Computed values

TiAl2 (space group Pmmn), (010) surface, 9.4 Å film / DFT-r2SCAN / mean distance to the nearest neighbour: 2.760 Å / distance between the film's outermost nuclei: 7.611 Å / shortest distance between two atoms: 2.751 Å
Ir (space group R-3m), (10-11) surface, 11.7 Å film / DFT-r2SCAN / mean distance to the nearest neighbour: 2.670 Å / distance between the film's outermost nuclei: 10.10 Å / shortest distance between two atoms: 2.626 Å
MgIn6Sn2 (space group P-3m1), (10-10) surface, 9.0 Å film / DFT-PBEsol / mean distance to the nearest neighbour: 3.099 Å / distance between the film's outermost nuclei: 6.788 Å / shortest distance between two atoms: 3.030 Å
TiPdNiSn (space group F-43m), (110) surface, 8.8 Å film / DFT-r2SCAN / mean distance to the nearest neighbour: 2.574 Å / distance between the film's outermost nuclei: 7.163 Å / shortest distance between two atoms: 2.513 Å
LiAlSe2 (space group #33), (010) face, t_film = 12.4 Å / DFT-HSE06 / mean distance to the nearest neighbour: 2.386 Å / distance between the film's outermost nuclei: 10.96 Å / shortest distance between two atoms: 2.239 Å
SiSe (space group #36), nanosheet, 2-layer slab / r2SCAN+D3(BJ) / mean distance to the nearest neighbour: 2.297 Å / height between the outermost atoms: 11.24 Å / mean spacing of the layers: 7.022 Å
Ag4Cu5 (space group #2), (001) face, t_film = 5.8 Å / DFT-r2SCAN / mean distance to the nearest neighbour: 2.538 Å / distance between the film's outermost nuclei: 4.914 Å / shortest distance between two atoms: 2.438 Å
YTaN2O (space group #62), (110) face, t_film = 9.2 Å / DFT-HSE06 / mean distance to the nearest neighbour: 1.982 Å / distance between the film's outermost nuclei: 9.048 Å / shortest distance between two atoms: 1.865 Å